[harmonic transition-state theory on RPBE//rev-vdW-DF2] F transfer from adsorbed SiFI3 to the Si/Ti-terminated C54-TiSi2(131) surface (unit cell with a < b < c) to give SiI3* and F* (remark: the path may rise further; it probably has a faster way to split; only an estimate, as no saddle converged): log10(k_rev/s⁻¹) at 300 °C, per site at unit coverages = -4.2, log10 of the reaction probability per gas-surface collision at 300 °C = -1.2
[DD-r2SCAN] monoclinic HfO2 (P21/c), C on O's site next to Sn on Hf's site, on the O site with 3 Hf neighbours at a mean 2.08 Å, net spin 2 μB at charge 0 and 1 μB at charge -1, in a metastable form at charge -1 (remark: one charge is never the lowest (negative U); the spin is unsure; such values missed their lab check): vertical emission energy for radiative capture of an electron by the defect in charge state 0 = 1.80 eV, vertical photoionization energy for electron emission from charge state -1 = 3.98 eV
[r2SCAN+rVV10] single Nb adatom on free-standing graphene with a divacancy whose reconstruction gives three five-membered and three seven-membered rings (remark: this method missed its lab check): E_bind at the most favourable binding site, free-atom reference, positive when bound = 3.31 eV, transition-state energy relative to the isolated atom, for passage through the sheet = -0.10 eV, adsorption energy at the most stable site relative to bulk Nb, negative if more stable than the bulk = 3.45 eV, energy relative to bulk Nb at the transition state for passing through = 6.66 eV, energy change from an adatom on the pristine sheet to the most stable site = -2.07 eV, energy relative to an adatom on the pristine sheet at the transition state for passing through = 1.14 eV
[DFT-LDA] a bilayer of GaSe-type GaInS2 (S-In-Ga-S from the bottom) on GaSe-type GaInS2 (S-Ga-In-S from the bottom) sliding from AbbA BccB to AbbA CaaC stacking, sites lettered from the bottom, anions in capitals (remark: not checked against measurements): shear domain wall energy γ_DW from the Frenkel-Kontorova model = 0.665 eV/nm, tensile domain-wall energy per unit length in the FK model = 1.102 eV/nm, tensile domain-wall width w from the Frenkel-Kontorova (FK) model = 6.50 nm
[binary-encounter-Bethe (BEB) theory on G0W0 levels//ωB97X-D3(BJ)] gaseous InCl3(NHMe2), name: trichloro(dimethylamine)indium (remark: not checked against measurements): total electron-impact ionization cross section Q_ion(12 eV) = 0.474 Å², total electron-impact ionization cross section Q_ion(15 eV) = 3.22 Å², total electron-impact ionization cross section Q_ion(20 eV) = 8.27 Å², total electron-impact ionization cross section Q_ion(30 eV) = 15.3 Å², total electron-impact ionization cross section Q_ion(50 eV) = 21.2 Å², total electron-impact ionization cross section Q_ion(70 eV) = 22.4 Å²
[r2SCAN meta-GGA] amorphous In-Ga-Zn oxide (In:Ga:Zn = 3:2:1), Ga atom (neighbours O at 1.85, 1.87, 1.88 and 2.24 Å; H at 1.71 Å; nearest metal In at 3.02 Å; 1.71 Å from the defect) at an O vacancy holding two H (charge 0; as two H on metals; the missing O was bonded to 1 In and 2 Ga; nearest metals Ga at 2.1 Å, In at 2.1 Å, Ga at 2.4 Å, Ga at 3.2 Å and In at 3.7 Å) (remark: such values missed their lab check; a learned potential made the glass): ⁷¹Ga quadrupolar coupling constant C_Q = -5.1 MHz, η (EFG) = 0.59
[HSE06 on r2SCAN geometries] amorphous La2O3 with one added Ir atom, ensemble mean over amorphous models, lowest-energy site in each (remark: not checked against measurements; a learned potential made the glass): E(3+/2+) - E_VBM = 1.92 eV, E(2+/+) - E_VBM = 2.51 eV
[DD-PBE0 on HSE06 geometries] 4H-SiC (P63mc), P on C's site next to Ti on Si's site, 4H polytype, charge 0, spin 1/2, on the quasi-cubic site of C and the quasi-cubic site of Si, about Cs symmetry, nucleus: Si with 4 C at 1.84 to 1.94 Å, 2.69 Å from the atom with the most spin, mean of 2 alike (remark: not fully relaxed; the isotropic part lacks core polarization): ²⁹Si isotropic hf coupling (A_xx + A_yy + A_zz)/3 = -20.1 MHz, anisotropic HF interaction constant b for ²⁹Si (defined by A∥ = a + 2b) = -0.85 MHz
[HSE06 hybrid DFT] hafnon (HfSiO4), La–vacancy defect pair (La_Hf–v_O), charge +2, spin 1/2, about C1 symmetry, nucleus: Si with 4 O at 1.61 to 1.65 Å, 2.88 Å from the atom with the most spin (remark: the defect's images may have set the spin's place; the isotropic part lacks core polarization): ²⁹Si A-tensor principal component of least magnitude = 10.6 MHz, intermediate-magnitude principal value of the ²⁹Si hyperfine tensor = 12.0 MHz, largest-magnitude principal value of the ²⁹Si hyperfine tensor = 12.4 MHz
[r2SCAN meta-GGA] Si vacancy with added 3 H near the interface of pseudomorphic Si0.75Ge0.25 on Si(001), located in Si0.75Ge0.25, interface 1 at a distance of 3.4 Å (remark: one site in one model; not checked against measurements): binding energy (positive if bound) relative to 3 separate atoms of interstitial H 8.3 Å into the Si0.75Ge0.25 (Fermi level at mid-gap of Si0.75Ge0.25) = 6.15 eV, binding energy (positive if bound) relative to 3 separate atoms of interstitial H 8.3 Å into the Si0.75Ge0.25 (Fermi level at the CBM of Si0.75Ge0.25) = 4.83 eV
[r2SCAN meta-GGA] α-cristobalite SiO2 (101), 4.9 OCH3 nm⁻², recoil ejection of O from the surface, O sitting 3.31 Å below the top atom, 2-fold coordinated to substrate Si, kicked straight out along the normal, lateral cell area 1.63 nm², 0 K: mean O-Si bond length between it and the substrate before the kick = 1.62 Å, q_Bader of the kicked O (before the kick) = -1.61 e, pre-recoil average Bader net charge of the silicon atoms bonded to it = 3.24 e
[HSE06 ΔSCF] a-HfO2/a-Al2O3 stack, Hf atom (bonded to 6 O at 2.07 to 2.26 Å and 1 Al at 3.10 Å; 2.1 Å from the defect's centre; 1.4 Å into the amorphous HfO2 from the interface) at an O vacancy (charge 0; 0.1 Å into the amorphous Al2O3 from the interface) in a stack (remark: atoms' shifts narrowly missed their lab check; one small model of the interface; a lower structure may be missing; the frozen core made Hf's shifts 21% too large in test molecules): ΔBE (Hf 4f, same atom, with defect minus without) = -0.45 eV
[ωB97M-V//r2SCAN+rVV10] β-ZrF4(100) with one additional formula unit of ZrF4, reaction Zr* + 4 F* + iPrOH(g) → ZrF3(OiPr)(g) + HF(g) at the added Zr atom (originally bonded to 6 F), A = 1.54 nm² per surface cell (remark: r2SCAN+rVV10 missed its lab check on which materials etch): net reaction energy per atom removed = 2.37 eV
[RPBE on r2SCAN geometries] amorphous TiB2 with one added Nb atom, optimized from starting points in the largest free-volume pockets, avg. over sites (remark: the same calculation in r2SCAN missed its lab check; a learned potential made the glass; the glass settled further at some sites; single hops understate the barrier to diffusion): min E_m (single hop) = 2.61 eV
[optB88-vdW//rev-vdW-DF2] TaI5 adsorbed on Al-terminated Al3Ta(110) precovered with 17.2 H per nm², lateral cell area: 1.4 nm² (remark: the same calculation in rev-vdW-DF2 missed its lab check on clean surfaces; the surface itself rearranges; it may split as it lands; an adsorbed state may be short-lived; the search may have missed a lower arrangement of the layer; may include a further rebuilding of the surface; it binds differently on the clean surface): adsorption energy penalty vs. the clean surface (positive = weaker binding) = 0.63 eV
[DFT (PBEsol)] Ge at the fcc Ir Σ5 (210)[001] symmetric tilt GB, one solute per 0.83 nm² of boundary area (remark: only its sign in r2SCAN was checked against measurements; the fracture surfaces are metastable): Rice-Wang ΔW_sep per solute, most favorable free-surface site on either side of the fracture (< 0 embrittling) = -1.49 eV
[r2SCAN meta-GGA] amorphous Ga-Zn oxide (Ga:Zn = 2:1), Zn atom (bonded to 3 O; 3.92 Å from the defect) at an O vacancy (charge +2; the missing O was bonded to 2 Ga and 1 Zn; nearest metals Ga at 2.3 Å, Zn at 2.3 Å, Ga at 2.4 Å, Ga at 3.1 Å and Ga at 3.4 Å) (remark: such values missed their lab check; a learned potential made the glass): ⁶⁷Zn NQCC (C_Q) = 52.7 MHz, η (EFG) = 0.38
[optB86b-vdW] PtSSe(S-Pt-Se)/GaS in AbbA CaB stacking, PtSSe on top and its atoms listed from the bottom, anion positions in capital letters, lowest plane first, strained to remove the lattice mismatch (remark: not checked against measurements; sensitive to the choice of valence shells): relative energy (AbbA BcA stacking taken as zero) = 4.53 meV per unit cell, vertical distance between the nearest atomic planes of adjacent layers = 2.973 Å
[r2SCAN meta-GGA] V at the fcc Cu Σ5 (310)[001] symmetric tilt GB, solute swapped for a Cu atom 2.1 Å from the plane of the boundary, one per 0.81 nm² of boundary area (remark: this method missed its lab check): segregation energy relative to a substitutional site in bulk Cu (negative = favorable segregation) = -0.11 eV
[transition-state theory on PBEsol with r2SCAN+rVV10's prefactor] one Ti adatom at the A step of Os(0001), the step with a square microfacet (remark: the same calculation in r2SCAN+rVV10 missed its lab check on barriers): hopping rate per path along the step edge, at its foot, at 25 °C = 0.036 s⁻¹, hopping rate per path along the step edge, at its foot, at 100 °C = 25 s⁻¹, hopping rate per path along the step edge, at its foot, at 250 °C = 44000 s⁻¹, hopping rate per path along the step edge, at its foot, at 400 °C = 2.8e+06 s⁻¹
[a mean-field microkinetic model on r2SCAN+rVV10//rev-vdW-DF2 (worse than guessing on published processes)] three-step CpRh(η4-C4H6)/NH3/H2 thermal ALD process for Rh on Rh(111), doses: 10 Pa for 2 s then 100 Pa for 10 s then 100 Pa for 10 s, with 5 s purges (remark: this model missed its lab check; the precursor already loosens a ligand as it lands; the model has no sink for the precursor's carbon, so any that stays limits growth; the slab's lower magnetic state isn't used; self-limited growth): net per-cycle Rh growth at 200 °C = 1.0 atoms/nm²
[HSE06 hybrid DFT] c-BAs, interstitial Ar atom (remark: the carriers may be the host's own; a lower state may be missing; not converged with the cell's size; this method missed its lab check): E(+/0) - E_VBM = 0.68 eV, E_CBM - E(+/0) = 1.15 eV
[r2SCAN-D4/SMD//B3LYP-D4] the aqueous cleavage of the W-O bond of WO2(OH)-OWO2OH (a cluster model of WO3) by HF, 2 further explicit waters, etchant at 1 mol/L, a path on which the metal first binds the new group (remark: this method missed its lab check; includes the metal's uptake of water; the metal may hold too few waters; forms with a further bridge, which can be much lower, were left out): reactant-complex free energy at 25 °C, referenced to the free reactants = -17.5 kJ mol⁻¹, G_rel of the W–F bond-forming, H-transfer transition state TS1 (25 °C, zero at separated reactants) = -18.3 kJ mol⁻¹, G_rel of the 1st intermediate (intact bond, new metal-bound group other than H2O, T = 25 °C, referenced to separated reactants) = -48.2 kJ mol⁻¹, ΔG(separated reactants → TS2) at 25 °C with 2 H transfers in TS2 = -10.9 kJ mol⁻¹, Gibbs free energy change at 25 °C from the separated reactants to the second intermediate, with the bond intact and a new non-water ligand on the metal center = -32.8 kJ mol⁻¹, relative Gibbs energy of the post-reaction complex (25 °C, separated reactants as zero) = -31.1 kJ mol⁻¹
[DFT (PBEsol)] migration of the rhodium vacancy along the Σ3 (112)/[1-10] symmetrical tilt boundary in RhAl with the CsCl structure (remark: not checked against measurements): defect formation energy at the boundary minus that of the same defect in bulk RhAl = -0.03 eV